When an H atom (neighbours Ga at 1.62 Å (which has 4 O), Ga at 1.80 Å (3 O); nearest O at 2.52 and 2.63 Å) at an O vacancy holding one H (charge 0; as H on metal; the missing O was bonded to 3 Ga and 1 Zn; nearest metals Ga at 1.6 Å, Ga at 1.9 Å, Ga at 2.0 Å, Zn at 2.6 Å and Ga at 3.5 Å) in non-crystalline Ga-Zn oxide of metal composition Ga:Zn = 5:1 is calculated with r²SCAN (remark: a learned potential made the glass; this form is never the stable one in HSE06), the s-channel spin population in the atom's projector augmented-wave sphere is 0.030 electrons.
When an H atom (neighbours Zn at 1.64 Å (which has 2 O), In at 2.01 Å (4 O); nearest O at 2.74 and 2.80 Å) at an O vacancy holding one H (charge 0; as H on metal; the missing O was bonded to 1 In and 2 Zn; nearest metals Zn at 1.5 Å, Zn at 2.2 Å, In at 2.3 Å, Ga at 3.0 Å and Zn at 3.4 Å) in low-density amorphous InGaZnO4 (5.53 g/cm³) is calculated with LAK on r²SCAN geometries (remark: a learned potential made the glass; it may ionize in a larger cell; this form is never the stable one in HSE06), the s-channel spin population in the atom's projector augmented-wave sphere is 0.032 electrons.
We ran r²SCAN on a Zn atom (neighbours O at 1.90, 2.02 and 2.27 Å; H at 1.62 Å; nearest metal Ga at 2.82 Å; 1.62 Å from the defect) at an O vacancy with one H 2.4 Å away (charge 0; as H on metal; the missing O was bonded to 1 Ga and 2 Zn; the metals nearest to the vacant site are Zn at 1.6 Å, Ga at 1.8 Å, Ga at 2.7 Å, Zn at 2.9 Å and Zn at 3.4 Å) in amorphous In-Ga-Zn-O (In:Ga:Zn = 1:3:6) (remark: a learned potential made the glass; this form is never the stable one in HSE06) and found that its s-channel spin population in the atom's projector augmented-wave sphere is 0.004 electrons, its spin-up minus spin-down p occupancy of the atom's PAW sphere is 0.004 electrons and its on-site d spin population (PAW sphere) is 0.002 electrons.
We ran HSE06 on r²SCAN geometries on an In atom (neighbours O at 2.09, 2.10, 2.18, 2.26 and 2.27 Å; nearest metal Ga at 3.04 Å; 3.14 Å from the defect) at an O vacancy (charge +1; the missing O was bonded to 3 Ga; nearest metals Ga at 1.6 Å, Ga at 1.8 Å, Ga at 2.1 Å, In at 3.1 Å and Ga at 3.6 Å) in non-crystalline In-Ga oxide of metal composition In:Ga = 1:2 (remark: a learned potential made the glass; it may ionize in a larger cell; this form is never the stable one in HSE06) and found that its s-channel spin population in the atom's projector augmented-wave sphere is 0.004 electrons, its spin-up minus spin-down p occupancy of the atom's PAW sphere is 0.001 electrons and its on-site d spin population (PAW sphere) is 0.001 electrons.
When an In atom (neighbours O at 2.08, 2.12, 2.13, 2.15 and 2.17 Å; nearest metal Zn at 3.02 Å; 4.37 Å from the defect) at an O vacancy with one H 2.4 Å away (charge 0; as H on metal; the missing O was bonded to 2 In and 2 Zn; the metals nearest to the vacant site are In at 1.8 Å, In at 2.0 Å, In at 2.5 Å, Zn at 2.5 Å and Zn at 2.8 Å) in amorphous In-Ga-Zn-O (In:Ga:Zn = 5:1:6) is calculated with LAK on r²SCAN geometries (remark: a learned potential made the glass; it may ionize in a larger cell; this form is never the stable one in HSE06), the s-channel spin population in the atom's projector augmented-wave sphere is 0.002 electrons, the spin-up minus spin-down p occupancy of the atom's PAW sphere is 0.002 electrons and the on-site d spin population (PAW sphere) is 0.001 electrons.
We ran r²SCAN on an O atom (neighbours In at 2.11 Å (which has 4 O), In at 2.11 Å (5 O), In at 2.24 Å (5 O); 2.19 Å from the defect) at an O vacancy with one H 3.5 Å away (charge 0; as H on metal; the missing O was bonded to 2 In, 1 Ga and 1 Zn; the metals nearest to the vacant site are Zn at 1.9 Å, In at 1.9 Å, Zn at 2.7 Å, In at 2.7 Å and In at 3.5 Å) in amorphous In-Ga-Zn-O (In:Ga:Zn = 4:1:1) (remark: a learned potential made the glass; it may ionize in a larger cell; this form is never the stable one in HSE06) and found that its s-channel spin population in the atom's projector augmented-wave sphere is 0.006 electrons and its spin-up minus spin-down p occupancy of the atom's PAW sphere is 0.093 electrons.
When an In atom (neighbours O at 2.08, 2.12, 2.15, 2.20 and 2.43 Å; nearest metal Ga at 3.12 Å; 2.33 Å from the defect) at an O vacancy with one H 2.6 Å away (charge 0; as H on metal; the missing O was bonded to 2 In and 1 Ga; the metals nearest to the vacant site are Ga at 1.9 Å, In at 2.3 Å, In at 2.3 Å, Ga at 3.0 Å and In at 3.4 Å) in non-crystalline In-Ga oxide of metal composition In:Ga = 3:1 is calculated with HSE06 on r²SCAN geometries (remark: a learned potential made the glass; this form is never the stable one in HSE06), the s-channel spin population in the atom's projector augmented-wave sphere is 0.008 electrons, the spin-up minus spin-down p occupancy of the atom's PAW sphere is 0.006 electrons and the on-site d spin population (PAW sphere) is 0.003 electrons.
When a Ga atom (neighbours O at 1.82, 1.85, 1.91 and 2.04 Å; nearest metal Ga at 2.98 Å; 4.96 Å from the defect) at an O vacancy holding one H (charge 0; as H on metal; the missing O was bonded to 3 Ga; nearest metals Ga at 1.9 Å, Ga at 1.9 Å, Ga at 2.5 Å, Ga at 3.3 Å and Ga at 3.5 Å) in non-crystalline In-Ga oxide of metal composition In:Ga = 1:5 is calculated with HSE06 on r²SCAN geometries (remark: a learned potential made the glass; this form is never the stable one in HSE06), the s-channel spin population in the atom's projector augmented-wave sphere is 0.014 electrons, the spin-up minus spin-down p occupancy of the atom's PAW sphere is 0.028 electrons and the on-site d spin population (PAW sphere) is 0.013 electrons.